rhombohedral KNbO3 / r²SCANh / computed smallest direct band-gap energy Eg,dir: 4.52 eV / volumetric mass density: 4.63 g/cc / energy above the convex hull of competing phases: -94 meV/atom; vs expt.: KNbO3 (Amm2): density = 4.59 g/cm³ (298 K)